Compound & System & Method & Remark & Nuclear quadrupole coupling constant C_Q of ¹⁷O [MHz] & Asymmetry η$_Q$ of the quadrupole coupling tensor \\
\hline
amorphous Ga-Zn oxide (Ga:Zn = 1:1) & O atom (bonded to 2 Ga and 1 Zn; 3.60 Å from the defect) at an O vacancy with one H 2.2 Å away (charge -1; as H on metal; the missing O was bonded to 2 Ga and 2 Zn; the metals nearest to the vacant site are Ga at 1.4 Å, Ga at 1.6 Å, Zn at 2.1 Å, Zn at 2.6 Å and Zn at 2.7 Å) & r²SCAN & such values missed their lab check; a learned potential made the glass; metals trap two of the electrons & 5.84 & 0.18 \\